Task: estimate the PBEsol result for Y_Ga in gallium antimonide (GaSb) (neutral, Y relaxed off-center, resembling a vacancy-interstitial pair) (remark: from a small supercell, whose images affect the defect strongly; the host's gap nearly or wholly closes in this functional).
Answer: smallest eigenvalue of the on-site force-constant matrix of Y 6.3 eV/Å², on-site IFC of Y (intermediate axis) 8.2 eV/Å² and largest eigenvalue of the on-site force-constant matrix of Y 8.2 eV/Å²